First-principles data

1. Zn3Ga2Ge3N8 in No. 81, arsenic substitutional on nitrogen (AsN) (next to 1 Ga, 2 Ge and 1 Zn), sublattice concentration 1/16: TM (remark: doubtful: it includes the strain energy of another functional's geometry) substitution energy 2.71 eV
2. thortveitite-type Sc2Ge2O7 in No. 12, chromium substitutional on germanium (CrGe), sublattice concentration 1/6: r²SCAN+rVV10 (remark: doubtful: it includes the strain energy of another functional's geometry) substitution energy -0.56 eV
3. Fe5Al in No. 12, platinum substitutional on iron (PtFe) (next to 8 Fe), sublattice concentration 1/20: MACE-MPA-0 (machine-learned potential) substitution energy -0.09 eV
4. Ta2GaC MAX phase in No. 194, zinc substitutional on gallium (ZnGa), sublattice concentration 1/8: PET-OMat-S (machine-learned potential) substitution energy 0.52 eV